Computed values

compound & case & theory & remark & result \\
\hline
Si-site vacancy close to the interface of a ZrO$_{2}$/SiO$_{2}$ bilayer on Si(001) & 7.2 Å into the silicon beneath its SiO$_{2}$-covered top (001) surface (interface 1), position bonded to 4 Si & hybrid DFT (HSE06) & one site in one model; a nearby site is lower; a lower state of another sort isn't counted; this method missed its lab check & transition level above valence band of Si (+1/0) 0.26 eV; transition level below conduction band of Si (+1/0) 0.86 eV; transition level above valence band of amorphous SiO2 (+1/0) 4.24 eV; transition level below conduction band of amorphous SiO2 (+1/0) 3.23 eV; transition level above valence band of amorphous ZrO2 (+1/0) 3.37 eV; transition level below conduction band of amorphous ZrO2 (+1/0) 1.69 eV \\
interstitial Si near the interface of SiO2 on Si(001) (model 3) & 5.4 Å from interface 1 into the Si, q = +2: bonded to 4 Si, q = -1: bonded to 4 Si & TASK & one site in one model; the defect moves or rebonds away from this site; its depth differs with its charge; the same calculation in HSE06 missed its lab check & transition level above valence band of Si (+2/0) 0.33 eV \\
Si-site vacancy close to the interface of a HfO$_{2}$/SiO$_{2}$ bilayer on Si(110) & 6.5 Å into the Si from interface 4, the lower (110) face of Si against SiO2, at a site bonded to 4 Si & hybrid DFT (HSE06) & one site in one model; a nearby site is lower; a lower state of another sort isn't counted; this method missed its lab check & transition level above valence band of Si (0/-1) 0.70 eV; transition level below conduction band of Si (0/-1) 0.42 eV; transition level above valence band of amorphous HfO2 (0/-1) 3.27 eV; transition level below conduction band of amorphous HfO2 (0/-1) 2.28 eV; transition level above valence band of amorphous SiO2 (0/-1) 4.28 eV; transition level below conduction band of amorphous SiO2 (0/-1) 3.19 eV \\
interstitial hydrogen near the interfaces of a Hf$_{0.5}$Zr$_{0.5}$O$_{2}$/SiO$_{2}$ bilayer dielectric on Si(001) & interface 2 (first one between SiO$_{2}$ and Hf$_{0.5}$Zr$_{0.5}$O$_{2}$), 1.7 Å into a-SiO$_{2}$, bonded to 1 O (charge +1) or 2 Hf (charge -1) & HISS & one site in one model; its depth differs with its charge; the same calculation in HSE06 missed its lab check & transition level above valence band of Si (+1/-1) 0.70 eV \\
V_Si near the Si$_{3}$N$_{4}$/Si(001) interface & 9.3 Å into Si from interface 1, 4-fold Si-coordinated site & HISS & one site in one model; a nearby site is lower; a lower state of another sort isn't counted; the same calculation in HSE06 missed its lab check & transition level above valence band of Si (+1/0) 0.61 eV \\
O-vacancy defect near the interface between Si$_{2}$N$_{2}$O and Si(001) & at a depth of 1.8 Å in amorphous Si$_{2}$N$_{2}$O from interface 2, 2-fold coordinated by Si & TASK & one site in one model; one charge is only metastable; the defect moves or rebonds away from this site; its rebonding leaves an atom further out short of a bond; the same calculation in HSE06 missed its lab check & transition level above valence band of Si (+2/+1) -1.25 eV \\
Pt on Si's site near the interface of Si4O5N2 on Si(001) & 3.4 Å into the Si from interface 1 & hybrid DFT (HSE06) & one site in one model & transition level above valence band of Si (+1/0) 0.03 eV; transition level above valence band of Si (0/-1) 0.83 eV \\
Hf on Si's site near the interface of HfO2 on Si(001) & 0.4 Å into the amorphous HfO2 from interface 2, the lower (001) face of Si against HfO2, at a site bonded to 2 O + 2 Si & hybrid DFT (HSE06) & one site in one model; one charge is only metastable; includes a wider rearrangement of the stack; not converged with the cell's size; this method missed its lab check & transition level above valence band of Si (+2/+1) -0.03 eV; transition level below conduction band of Si (+2/+1) 1.16 eV; transition level above valence band of amorphous HfO2 (+2/+1) 2.82 eV; transition level below conduction band of amorphous HfO2 (+2/+1) 2.73 eV \\